First-principles data

one H2 molecule on free-standing graphene with a divacancy whose 4 rim atoms are replaced by O was studied in transition-state theory on rev-vdW-DF2 on r²SCAN+rVV10 geometries (remark: not checked against measurements; rough, by a factor of ten or more; no tunnelling), where its log10 of the through-sheet barrier-crossing rate (s⁻¹ per pore, from the gas phase at 1 bar, 25 °C) equals -32.8 and its log10 of the through-sheet barrier-crossing rate (s⁻¹ per pore, from the gas phase at 1 bar, 400 °C) equals -10.8.

one Cl2 molecule on a substrate-free single-layer h-BN nanosheet with a triangular N-centered tetravacancy lined by 6 O atoms in place of the original rim atoms was studied in transition-state theory on RPBE-D3(0) on r²SCAN+rVV10 geometries (remark: not checked against measurements; rough, by a factor of ten or more; no tunnelling), where its log10 of the through-sheet barrier-crossing rate (s⁻¹ per pore, from the gas phase at 1 bar, 25 °C) equals -28.5 and its log10 of the through-sheet barrier-crossing rate (s⁻¹ per pore, from the gas phase at 1 bar, 400 °C) equals -10.0.

atomic neon (one atom) on free-standing pristine ML 1H-WSe2 was studied in transition-state theory on HSE06-D3(BJ) on r²SCAN+rVV10 geometries (remark: not checked against measurements; rough, by a factor of ten or more; no tunnelling), where its log10 of the through-sheet barrier-crossing rate (s⁻¹ per pore, from the gas phase at 1 bar, 25 °C) equals -128.9 and its log10 of the through-sheet barrier-crossing rate (s⁻¹ per pore, from the gas phase at 1 bar, 400 °C) equals -53.8.